Calculated properties

When HgCd2S2Se in P3m1 is calculated with r2SCAN+D3(BJ) (remark: doubtful: it includes the strain energy of another functional's geometry), the ΔH_f is -0.62 eV/atom. We ran DFT-PBE on Ba₂ScBiO₆ in P4/mmm (remark: without LO-TO splitting) and found that its ω_max(Γ) is 576 1/cm. We ran DFT-PBE on Pb₂ZrTiO₆ in Amm2 and found that its cell volume per atom is 14.2 A^3/atom. When Fe₂Ni in I4/mmm (under biaxial strain of +0.8% in the (001) plane) is calculated with MACE-MPA-0 (machine-learned potential), the strain-induced change in total energy is 0.914 meV atom⁻¹ and the mean in-plane normal stress in the tension-positive convention is 1.538 GPa. We ran PBE+D3(BJ) on Br₂Cl₃F₃ in Cm and found that its ΔH_f is -0.55 eV/atom. When HfSi2O6 in C222 is calculated with DFT-r2SCAN (remark: doubtful: it includes the strain energy of another functional's geometry), the ΔH_f is -3.21 eV/atom. When Pb₂BiTaO₆ in Amm2 is calculated with HSE06@PBE, the calculated band gap is 2.70 eV. We ran DFT-PBEsol on thiogallate-type CdAl₂S₄ (under biaxial strain of -1.2% in the (110) plane) and found that its effective mass of electrons is 0.28 m_e.